| formula | space group | system | method | remark | smallest-magnitude principal HFCC Aii(⁵³Cr) [MHz] | middle ⁵³Cr hyperfine tensor eigenvalue (ordered by absolute value) [MHz] | largest-magnitude principal value of the ⁵³Cr hyperfine tensor [MHz] | core-polarization contribution to the ⁵³Cr isotropic hyperfine constant [MHz] |
|---|---|---|---|---|---|---|---|---|
| diamond cubic silicon | No. 227 | chromium at a substitutional site, charge -1, spin 3/2, about C3v symmetry, nucleus: Cr with 4 Si at 2.43 Å, part of the defect and with the most spin | HSE06 | transition-metal guests' couplings missed their lab check; the orbital term is left out, and may be large | 1.59 | 13.2 | 13.2 | 63.7 |
| wurtzite gallium nitride | - | chromium substitutional on gallium, charge 0, spin 3/2, about C1 symmetry, nucleus: Cr with 4 N at 1.95 to 1.99 Å, part of the defect and with the most spin | HSE06 | transition-metal guests' couplings missed their lab check; the orbital term is left out, and may be large | 13.4 | 19.8 | 31.3 | 51.6 |
| monoclinic hafnium oxide | No. 14 | chromium substitutional on hafnium, charge 0, spin 1, about C1 symmetry, nucleus: Cr with 6 O at 1.80 to 2.28 Å, part of the defect and with the most spin | HSE06 | transition-metal guests' couplings missed their lab check; the orbital term is left out, and may be large | 4.32 | 40.7 | 43.5 | 59.2 |